With DFT-r2SCAN, we obtain for interstitial H near the interface of monoclinic ZrO2(001) on amorphous SiO2 (0.7 Å into the amorphous SiO2 from interface 1, bonded to 1 O at charge +1, bonded to 1 Si at charge -1) (remark: one site in one model; a metastable level in HSE06; the same calculation in HSE06 missed its lab check) a trap energy above the monoclinic ZrO2 valence band, 0/-1 transition of 1.56 eV.